Task: estimate the r2SCAN+D3(BJ) result for C3 Hf1 Nb1 Ta1(010) [No. 44] (4.5 Å thick layer).
Answer: calculated bandgap 0.00 eV

Task: estimate the HSE06@PBE result for Cl3 Cs2 Hg1 I3 Pd1 [No. 42].
Answer: calculated bandgap 2.30 eV